First-principles data

We ran PBEsol on TaNb₄VN₆ [P4/mmm] (at 2.5 GPa) and found that its change in volume is -0.745 %. When multilayer Ti₃C₂ MXene (at 6 GPa) is calculated with PBEsol, the change in volume is -3.643 %. We ran r2SCAN on PbSrTi₂O₆ [P4/mmm] (at 5 GPa) and found that its change in volume is -2.461 %. We ran r2SCAN on NbZr₃O₈ [I4/mmm] (at 4.5 GPa) and found that its change in volume is -1.639 %. We ran PBE+D3(BJ) on ordered Mo₀.₅W₀.₅PI [P-6m2] (at 1 GPa) and found that its change in volume is -1.366 %. We ran r2SCAN on D023 HfAl₃ (at 5 GPa) and found that its change in volume is -3.917 %. When Mo₂ReS₆ [P3m1] (at 1.5 GPa) is calculated with PBE+D3(BJ), the change in volume is -2.830 %. We ran PBE on ScAl₃O₆ [P-3m1] (at 8 GPa) and found that its change in volume is -3.613 %. We ran r2SCAN on ordered In₁.₅Al₁.₅N₂P [P3m1] (at 9 GPa) and found that its change in volume is -6.315 %. When ordered In₀.₄Ga₀.₆P [R3m] (at 6 GPa) is calculated with PBEsol, the change in volume is -6.601 %. When RuMo4 [I4/mmm] (at 1.5 GPa) is calculated with PBE, the change in volume is -0.576 %. We ran PBEsol on GeHfCSn [R3m] (at 2 GPa) and found that its change in volume is -2.083 %. We ran rev-vdW-DF2 on CaSnCl₄ [P4/nmm] (at 1 GPa) and found that its change in volume is -4.184 %. When Ba₃ZnP₂S [P4/mmm] (at 1.5 GPa) is calculated with PBE, the change in volume is -3.918 %. We ran LDA on Pb₂ZrSnO₆ [R3m] (at 7.5 GPa) and found that its change in volume is -4.494 %. We ran PBE on hexagonal BaZrSe3 [P63/mmc] (at 1 GPa) and found that its change in volume is -2.773 %.